Computed values

## dried a-SiO<sub>2</sub> slab with a free OH coverage of 1.4 nm⁻² and strained Si exposed at the surface, surface Si atom (bonded to 3 O, and to F of the adsorbate; 1.5 Å below the adsorbate-free surface's top heavy atom) beside reacted XeF2 (split into FXe (on O) and F (on Si)), adsorption density 0.69 nm⁻²
HSE06 ΔSCF on r2SCAN+rVV10 geometries results
remark: its lab check passed, but had no case like this; one small patch, and a learned potential made the glass; the surface is metastable, as it has a lower form; other products may be lower
core-level Si 2p3/2 binding energy (from the vacuum level of the adsorbate-free surface, calibrated to one measured line): 109.43 eV
core-level Si 2p3/2 binding-energy shift (relative to the substrate's own line): 0.58 eV

## zincblende indium arsenide [F-43m, no. 216], zinc at an interstitial site (Zn<sub>i</sub>), each chemical potential set to the energy per atom of the pure element
DFT-HSE06 results
remark: a lower state may be missing; not checked against measurements
formation energy with Fermi level in mid gap: 0.61 eV
most stable charge with Fermi level in mid gap: 2 e
formation energy with Fermi level at valence band top (charge +2): 0.19 eV

## aqueous ligand substitution [TiO(C<sub>3</sub>H<sub>2</sub>O<sub>4</sub>)(H<sub>2</sub>O)<sub>3</sub>] + C<sub>3</sub>H<sub>4</sub>O<sub>4</sub> → [Ti(C<sub>3</sub>H<sub>3</sub>O<sub>4</sub>)<sub>2</sub>(OH)<sub>2</sub>(H<sub>2</sub>O)] + H<sub>2</sub>O, ligand, in any protonation state: malonate
ωB97M-V/C-PCM//B3LYP-D4 with no outer waters results
remark: not checked against measurements, and ωB97M-V/SMD's mean absolute error on binding constants is 8.1 log units
log10 of the equilibrium constant at 25 °C: 3.0

## tantalum (Ta) [Im-3m, no. 229], under uniaxial tension along [221], all other stress components relaxed
DFT-r2SCAN results
remark: past the first instability in r2SCAN
volume change (at 22.5% tensile strain): 7.9 %
volume change (at 25% tensile strain): 9.0 %
volume change (at 27.5% tensile strain): 10.1 %
volume change (at 30% tensile strain): 11.0 %
volume change (at 32.5% tensile strain): 11.7 %
volume change (at 35% tensile strain): 12.1 %

## β-ZrF<sub>4</sub> (100) facet, reaction Zr* + 4 F* + Sn(acac)2(g) → Zr vacancy + ZrF3(acac)(g) + SnF(acac)(g) at a top Zr atom (originally bonded to 6 F), surface unit cell of 1.54 nm²
HSE06-D3(BJ)//r2SCAN+rVV10 results
remark: r2SCAN+rVV10 missed its lab check on which materials etch
overall reaction energy per atom removed: 2.64 eV

## gas-phase dissociation HfCp(OH)3 → Hf(OH)3 + Cp
r2SCAN-D4//ωB97X-D3(BJ) results
remark: not checked against measurements
bond dissociation energy at 0 K: 3.96 eV

## (2×2)-O/Ru(0001) (0.25 ML, hcp hollow), C atom (bonded to 2 N, and to O of the surface) of intact adsorbed 1,3-dimethylimidazol-2-ylidene, adsorption density 0.99 nm⁻²
r2SCAN ΔSCF on r2SCAN+rVV10 geometries results
remark: not checked against measurements; a bond of the surface opens
core-level C 1s binding-energy shift (relative to C bonded to 2 N in gaseous IMe, after adding the adsorbate-free surface's work function): 2.96 eV
initial-state part of the C 1s shift (relative to C bonded to 2 N in gaseous IMe, after adding the adsorbate-free surface's work function): 5.97 eV
final-state (screening) part of the C 1s shift (relative to C bonded to 2 N in gaseous IMe, after adding the adsorbate-free surface's work function): -3.01 eV

## first intermediate (IM1) of the aqueous GeCl(OH)<sub>2</sub>-OGeH<sub>3</sub> + HCl reaction (Ge–O cleavage, GeO<sub>2</sub> cluster model), 3 further explicit waters, etchant at 1 mol/L, its parts already together, associative path; at this point: adduct
B3LYP-D4/C-PCM results
Ge-O distance (bond to the leaving group): 1.796 Å

## gas-phase GeH<sub>2</sub>Br fragmenting into GeHBr and atomic hydrogen
ωB97M-V//ωB97X-D3(BJ) results
remark: not checked against measurements
bond dissociation energy at 0 K: 1.86 eV

## low-density amorphous InGaZnO<sub>4</sub> (4.75 g/cm³), O atom (bonded to 2 In, 1 Ga and 1 Zn; 3.00 Å from the defect) at an O vacancy holding two H (charge 0; as two H on metals; the missing O was bonded to 2 In, 1 Ga and 1 Zn; nearest metals Zn at 2.0 Å, Ga at 2.4 Å, In at 2.5 Å, In at 2.5 Å and Ga at 3.3 Å)
HSE06 on r2SCAN geometries results
remark: such values missed their lab check; a learned potential made the glass
quadrupole coupling C_Q of ¹⁷O: 3.46 MHz

## HF<sub>2</sub>⁻ attack on a SiF<sub>3</sub>-OSi(OH)F<sub>2</sub> cluster representing SiO<sub>2</sub> with Si–O bond rupture in aqueous medium, 3 added explicit waters, c(etchant) = 1 mol/L, associative path instead of the lowest path located
PBE0-D3(BJ)/SMD//B3LYP-D4 results
remark: this method missed its lab check; rough, as a constrained structure stands in for a saddle
Gibbs energy barrier at 25 °C (largest rise from the reactants or any minimum reached first): 37.2 kJ/mol

## tetragonal PbTiO<sub>3</sub>(001) film (space group P4mm) between two short-circuited SrO-terminated SrRuO<sub>3</sub>(001) electrodes, 17 cation planes thick, ending in TiO2, cubic perovskite SrRuO3 strained to fit the film, abrupt single-domain model, with Hf in place of all the outermost cations at its top interface, at the top electrode
spin-polarized r2SCAN+rVV10 on geometries relaxed without spin results
remark: the same calculation in r2SCAN+rVV10 missed its lab check; sensitive to spin; a band edge is near the Fermi level in r2SCAN+rVV10, so carriers may spill into the film; carriers spilled into the film in r2SCAN+rVV10, so barriers and fields reflect a pinned band edge, not the interface; includes any change in the interface's bonding
change in the electron barrier on polarization switching (pointing away from the electrode minus toward it): 0.70 eV

## 4H-silicon carbide, phosphorus-for-silicon substitution (P<sub>Si</sub>), lowest formation energy configuration for each q
DFT-r2SCAN results
remark: not checked against measurements
lowest principal value of the elastic dipole (positive if it expands the crystal) (charge +1, Fermi level at the valence band top): -6.4 eV
middle principal value of the elastic dipole (positive if it expands the crystal) (charge +1, Fermi level at the valence band top): -2.0 eV
highest principal value of the elastic dipole (positive if it expands the crystal) (charge +1, Fermi level at the valence band top): -2.0 eV

## near-interface oxygen vacancy in a-HfO<sub>2</sub>/a-InGaZnO<sub>4</sub>, site with 2 Ga and 1 In neighbors in amorphous InGaZnO<sub>4</sub>, 6.3 Å away from interface 1
DFT-r2SCAN results
remark: one site in one model; a nearby site is lower; a lower state of another sort isn't counted; includes a wider rearrangement of the stack; not converged with the cell's size; a lower structure may be missing; the same calculation in HSE06 missed its lab check
effective correlation energy U (charge +1): -1.36 eV

## single phosphorus atom substituted into the molybdenum lattice 2.5 Å beneath the (111) face
rev-vdW-DF2 results
remark: this method missed its lab check on pure metals
substitution energy (P taken from gaseous PH3 minus 3/2 H2, Mo returned to solid Mo): -0.03 eV
segregation energy (from the like site 5.2 Å deep, negative if this site is favored): -0.01 eV

## an N vacancy near the interface of pseudomorphic Al0.25Ga0.75N on GaN(0001), 6.0 Å into the Al0.25Ga0.75N from interface 1, the Ga face, (0001), of GaN against Al0.25Ga0.75N, at a site bonded to 1 Al + 3 Ga
DFT-HSE06 results
remark: one site in one model
net spin moment (charge state +2): 1 μB
shortest distance across the vacancy, Ga-Ga (charge state +2): 3.48 Å
largest Hirshfeld spin of one atom, on Ga (charge state +2): 0.15 μB